r²SCAN+SOC run on Pt₆SnPb₅ (No. 155) finished: density of states within about 0.4 eV of the Fermi energy = 0.432 states/eV per atom